## Y6Sb3AsS2 (C2/m)
r2SCAN+rVV10 results
volume: 26 Å³ per atom

## Al2Co4La3 (C2/m)
r²SCAN results
volume: 21 Å³ per atom

## IrRh4Mo (Cmmm)
r²SCAN results
volume: 14 Å³ per atom

## In2SeS2 (P-3m1)
r2SCAN+rVV10 results
volume: 24 Å³ per atom

## Pb2YbP2 (R-3m)
r2SCAN+rVV10 results
volume: 26 Å³ per atom

## Fr3MnBr5 (I4/mcm)
r2SCAN+U+rVV10 results
volume: 40 Å³ per atom

## ScPa2B6C3 (P6/mmm)
r²SCAN results
volume: 11 Å³ per atom

## C16H12Cl2O2S (P-1)
r2SCAN+rVV10 results
volume: 11 Å³ per atom

## Mn7Sc3B2 (R-3m)
r²SCAN results
volume: 14 Å³ per atom

## Li15Ge4 (I-43d)
r²SCAN results
volume: 16 Å³ per atom

## Pd3Ag (Imm2)
r²SCAN results
volume: 16 Å³ per atom

## PuTl2Br2Cl4 (C2/m)
r2SCAN+rVV10 results
volume: 31 Å³ per atom

## V2PuRb3O8 (P-3m1)
r²SCAN results
volume: 18 Å³ per atom

## RbAl(SeO4)2 (P-3m1)
r²SCAN results
volume: 16 Å³ per atom

## SnNi2La2 (Cmmm)
r²SCAN results
volume: 23 Å³ per atom

## ZrRhAl (Pnma)
r²SCAN results
volume: 17 Å³ per atom

## TiCoGe (Pnma)
r²SCAN results
volume: 14 Å³ per atom

## Fe2CaBa3O9 (P6_3/mmc)
r2SCAN+U results
volume: 14 Å³ per atom

## AgPd2Rh (P4/mmm)
r²SCAN results
volume: 15 Å³ per atom

## InAg4Y (F-43m)
r²SCAN results
volume: 20 Å³ per atom

## In6Ni6Ca (Immm)
r²SCAN results
volume: 16 Å³ per atom

## Ni6WTi (P-6m2)
r²SCAN results
volume: 12 Å³ per atom

## LuICl2 (C2/m)
r2SCAN+rVV10 results
volume: 33 Å³ per atom

## PmTl3Se3 (P2_1/m)
r2SCAN+rVV10 results
volume: 32 Å³ per atom